{"compound": "reduced-density amorphous InGaZnO4 (ρ = 5.24 g cm⁻³)", "system": "96 O atoms, melt-quench model no. 7, without defects", "method": "r2SCAN meta-GGA", "remark": "not checked against measurements; a learned potential made the glass", "standard deviation over atoms of the initial-state O 1s shift [eV]": 0.38, "lowest initial-state O 1s binding-energy shift (relative to their mean) [eV]": -1.04, "highest initial-state O 1s binding-energy shift (relative to their mean) [eV]": 0.86}
{"compound": "amorphous mixed oxide of indium, gallium and zinc in the atomic proportions 1:2:1", "system": "O atom (bonded to 2 In and 1 Ga; 3.25 Å from the defect) at an O vacancy holding two H (charge 0; as two H on metals; the missing O was bonded to 3 In; nearest metals In at 2.1 Å, In at 2.1 Å, In at 2.1 Å, Ga at 3.2 Å and Zn at 3.7 Å)", "method": "r2SCAN meta-GGA", "remark": "not checked against measurements; a learned potential made the glass; with the core hole its sign may differ", "initial-state O 1s binding-energy shift (relative to its element's mean in the defect-free film) [eV]": 0.29, "initial-state O 1s binding-energy shift (relative to the same atom without the defect) [eV]": 0.31}